1. Ba₂ZnSeO₆ (No. 225), +1.2% biaxial strain in the (001) plane: DFT-r2SCAN lowest optical phonon frequency at Γ (imaginary shown as negative) 96.23 cm⁻¹